With spin-polarised G₀W₀@r2SCAN, we obtain for trigonal FeIrO₆Sr (P312) (start: r²SCAN) an energy of the lowest unoccupied d state above the CBM (G0W0 from r2SCAN) of 0.00 eV.
Calculations on NaCaMnO4 (Cmcm) (start: r²SCAN) with spin-polarised G₀W₀@r2SCAN yield an energy of the lowest unoccupied d state above the CBM (G0W0 from r2SCAN) of 0.00 eV.